Q: What does r2SCAN ΔSCF on r2SCAN+rVV10 geometries give for an O atom (in C3H11AlNO3; bonded to H and O; accepting an H bond from O) of the adsorbed product of the step O-AlH2(NMe3)* + O3 → O-AlH(NMe3)(OOOH)* (earlier: AlH3(NMe3) binds at O-H and loses H as H2) on (101) face of alpha-cristobalite SiO2 carrying 4.9 hydroxyls per square nanometre as single silanols (at a coverage of 0.61/nm²) (remark: not checked against measurements; the product may have lower forms)?
A: The initial-state component of the O 1s binding-energy shift with respect to O bonded to one other O in the free O3 molecule is -0.05 eV.